{"compound": "tetragonal Cs₃BrI₂", "space_group": "I4/mmm", "system": "-0.75% equibiaxial strain in (001)", "method": "DFT (PBEsol)", "volume per atom [A^3/atom]": 52}
{"compound": "rhombohedral In₂CTe", "space_group": "R3̄m", "system": "external pressure of 0.5 GPa", "method": "DFT (PBE)", "volume strain ε_V [%]": -0.705}